{"compound": "a-SiO2 with OH coverage of 4.1 nm⁻²", "system": "C atom (in C6H16N, which has no bond to the surface; bonded to 3 H and C; one of 3 alike) of reacted NEt3 (turned into C6H16N (with H from the slab, with no bond to the surface)), coverage 0.69 × 10¹⁴ cm⁻²", "method": "PBEsol ΔSCF on r2SCAN+rVV10 geometries", "remark": "not checked against measurements; one small patch, and a learned potential made the glass; the surface is metastable, as it has a lower form; other products may be lower", "core-level C 1s binding-energy shift (relative to C bonded to 3 H and C in gaseous NEt3) [eV]": 0.42}
{"compound": "Ru(0001) (clean surface)", "system": "C atom (bonded to 3 H and N; C-N 1.45 Å; one of 4 alike) of intact adsorbed Sn(NMe2)4, coverage 0.99 × 10¹⁴ cm⁻²", "method": "RPBE ΔSCF on r2SCAN+rVV10 geometries", "remark": "not checked against measurements; partly dissociated, with a bond stretched by over 18%; at best metastable, as a reacted form is lower", "C 1s core-level shift (CLS) from C bonded to 3 H and one N in the isolated Sn(NMe2)4 molecule, aligned to the vacuum level by adding the adsorbate-free slab's work function [eV]": -1.23}